First-principles data

We ran r2SCAN meta-GGA on the (140) surface of bismuth molybdenum oxide Bi2MoO6 (Aea2) (remark: perhaps lowered by a distortion) and found that its surface energy σ is 0.53 J m-2.